Computed values

With r2SCAN+U, we obtain for tetragonal NaTl$_2$MnF$_6$ [I4/mmm] (remark: the magnetic order is undecided) a net spin moment of 0.4 μ_B/atom.